crystal & symmetry & system & theory & result \\
\hline
wurtzite GaN & P6$_3$mc & Fe-H pair (Fe$_{\mathrm{Ga}}$–H$_{\mathrm{i}}$), defect charge 0, Cs point symmetry & HSE06 at r2SCAN's lattice & bond length H-N (at the defect) 1.018 Å \\
hexagonal BN & - & vacancy-H pair (V$_{\mathrm{B}}$–H$_{\mathrm{i}}$), at the experimental lattice constant, q = 0, point group Cs & HSE & bond length H-N (at the defect) 1.015 Å; distance H···N (to the nearest acceptor that the defect's H faces) 1.955 Å \\
wurtzite AlN & P6$_3$mc & Li-H pair (Li$_{\mathrm{Al}}$–H$_{\mathrm{i}}$), Cs configuration, almost trigonal C3v, q = 0 & r²SCAN & bond length H-N (at the defect) 1.014 Å; distance H···N (to the nearest acceptor that the defect's H faces) 2.528 Å; bond length Li-H (at the defect) 1.823 Å; net spin moment 1 μB \\
sinoite (Si$_2$N$_2$O) & - & Al-H pair (Al$_{\mathrm{Si}}$–H$_{\mathrm{i}}$), C1 geometry, q = 0 & PBEsol at r2SCAN's lattice & bond length H-N (at the defect) 1.044 Å; distance H···O (to the nearest acceptor that the defect's H faces) 2.454 Å \\
β-Si$_3$N$_4$ & P6$_3$/m & Ti-H pair (Ti$_{\mathrm{Si}}$–H$_{\mathrm{i}}$), defect charge 0, Cs point symmetry & r²SCAN & bond length H-N (at the defect) 1.030 Å; net spin moment 1 μB \\